Formula  Space group  Theory  Result
Mg2Zn3CdS2Se4  P1  HSE06 hybrid DFT  volume 23.9 Å^3/atom
ordered Sr₁.₅Ca₀.₅Cu  P4/mmm, no. 123  HSE06 hybrid DFT  computed energy gap 0.00 eV
Sr2PdH4  I4/mmm  LAK  effective mass of electrons 0.46 m0
Mg3P2  P-3m1  r2SCAN meta-GGA  bulk modulus B_0 67 GPa